trigonal In₂AlSb₃ [P3m1, no. 156] by PBEsol => polycrystalline shear modulus in the Voigt-Reuss-Hill approximation 22.95 GPa, aggregate Young's modulus Y (VRH) 59.06 GPa, stiffness matrix element C11 80.68 GPa, stiffness matrix element C12 31.44 GPa, stiffness matrix element C13 26.20 GPa, stiffness matrix element C33 86.68 GPa
monoclinic NaCaMnF₆ [C2/c, no. 15] by r²SCAN => largest on-site spin moment 3.740 μB
trigonal MgZn₃Se₂Te₂ [P3m1, no. 156], (0001) biaxial strain, ε = +0.8% by HSE06 => theoretical smallest valence-to-conduction band gap at the same k-point 1.732 eV
tetragonal NaLi₂CuZrSe₄ [P4̄2m, no. 111] by PET-OMat-S (machine-learned potential) => ΔEf -1.1 eV per atom
trigonal Cd₃Hg₃S₅Se [P3m1, no. 156], -3% biaxial strain in (0001), no Poisson relaxation by r²SCAN => theoretical smallest valence-to-conduction band gap at the same k-point 0.399 eV
RuFe2Ni [P4/mmm] by RPBE => total magnetic moment per atom 1.7 μB/atom
rhombohedral ordered Ge₀.₇Si₀.₃ [R3m, no. 160], (101̄0) biaxial strain, ε = -0.8% by PET-OMat-S (machine-learned potential) => strain energy Es 1.386 meV per atom, half-trace of the in-plane stress tensor (compression negative) -1.238 GPa
monoclinic LaYNb₂O₈ [C2, no. 5], shear strain of +2.25% between the [100] and [010] directions by PBE => theoretical energy gap 3.7 eV